Crystal & Case & Method & Remark & Result \\
\hline
added chlorine atom in amorphous W$_{4}$N & mean over cells, most stable site half filled in equilibrium with ideal Cl2 gas & RPBE on rescaled r2SCAN geometries & not checked against measurements; a most stable site has a host atom moved to another place, and a lower one may have been missed; a learned potential made the glass & log10 gas pressure (bar, 25 °C) 52.6; log10 gas pressure (bar, 100 °C) 44.0; log10 gas pressure (bar, 400 °C) 28.6 \\
added hydrogen atom in amorphous Cu$_{60}$Zr$_{40}$ & mean over cells, most stable site half filled in equilibrium with ideal H2 gas & PBEsol on rescaled r2SCAN geometries & the same calculation in r2SCAN missed its lab check on diffusion barriers; a learned potential made the glass & log10 gas pressure (bar, 25 °C) -25.1; log10 gas pressure (bar, 100 °C) -18.7; log10 gas pressure (bar, 400 °C) -7.2 \\
added sulfur atom in amorphous WSi$_{2}$ & mean over cells, most stable site half filled in equilibrium with ideal triplet S2 gas & PBEsol on rescaled r2SCAN geometries & not checked against measurements; a most stable site has a host atom moved to another place, and a lower one may have been missed; a learned potential made the glass & log10 gas pressure (bar, 25 °C) -25.2; log10 gas pressure (bar, 100 °C) -18.1; log10 gas pressure (bar, 400 °C) -5.6 \\
an extra O atom in amorphous MoN & mean over cells, most stable site half filled in equilibrium with ideal triplet O2 gas & PBEsol on rescaled r2SCAN geometries & not checked against measurements; a most stable site has a host atom moved to another place, and a lower one may have been missed; a learned potential made the glass & log10 gas pressure (bar, 25 °C) -94.9 \\
added fluorine atom in amorphous Ta$_{50}$C$_{25}$N$_{25}$ & mean over cells, most stable site half filled in equilibrium with ideal F2 gas & RPBE on rescaled r2SCAN geometries & not checked against measurements; a site's energy may be too low, if the glass itself settled; a most stable site has a host atom moved to another place, and a lower one may have been missed; the glass itself settled at a site, which makes this unsure; a learned potential made the glass & log10 gas pressure (bar, 25 °C) -99.8; log10 gas pressure (bar, 100 °C) -78.0; log10 gas pressure (bar, 400 °C) -39.5 \\
added chlorine atom in amorphous Ta$_{50}$Si$_{20}$N$_{30}$ & mean over cells, most stable site half filled in equilibrium with ideal Cl2 gas & r2SCAN & not checked against measurements; a site's energy may be too low, if the glass itself settled; a most stable site has a host atom moved to another place, and a lower one may have been missed; the glass itself settled at a site, which makes this unsure; a learned potential made the glass & log10 gas pressure (bar, 25 °C) 4.0; log10 gas pressure (bar, 100 °C) 5.1; log10 gas pressure (bar, 400 °C) 6.9 \\
added nitrogen atom in amorphous Mo$_{2}$C & mean over cells, most stable site half filled in equilibrium with ideal N2 gas & RPBE on rescaled r2SCAN geometries & not checked against measurements; a most stable site has a host atom moved to another place, and a lower one may have been missed; a cell of the glass isn't fully settled; a learned potential made the glass & log10 gas pressure (bar, 25 °C) -13.6; log10 gas pressure (bar, 100 °C) -9.0; log10 gas pressure (bar, 400 °C) -0.9 \\
added bromine atom in amorphous Ti$_{37}$Al$_{27}$C$_{36}$ & mean over cells, most stable site half filled in equilibrium with ideal Br2 gas & RPBE on rescaled r2SCAN geometries & not checked against measurements; a most stable site has a host atom moved to another place, and a lower one may have been missed; a site's energy may be too low, if the glass itself settled; the glass itself settled at a site, which makes this unsure; a learned potential made the glass & log10 gas pressure (bar, 25 °C) 21.6; log10 gas pressure (bar, 100 °C) 19.1; log10 gas pressure (bar, 400 °C) 14.6 \\
added chlorine atom in amorphous W$_{2}$N & mean over cells, most stable site half filled in equilibrium with ideal Cl2 gas & RPBE on rescaled r2SCAN geometries & not checked against measurements; the glass itself settled at a site, which makes this unsure; a cell of the glass isn't fully settled; a most stable site has a host atom moved to another place, and a lower one may have been missed; a learned potential made the glass & log10 gas pressure (bar, 25 °C) 29.4; log10 gas pressure (bar, 100 °C) 25.4; log10 gas pressure (bar, 400 °C) 18.2 \\
added fluorine atom in amorphous Ta$_{36}$Si$_{14}$N$_{50}$ & mean over cells, most stable site half filled in equilibrium with ideal F2 gas & r2SCAN & not checked against measurements; a cell of the glass isn't fully settled; a most stable site has a host atom moved to another place, and a lower one may have been missed; a learned potential made the glass & log10 gas pressure (bar, 25 °C) -130.2; log10 gas pressure (bar, 100 °C) -102.3; log10 gas pressure (bar, 400 °C) -52.9 \\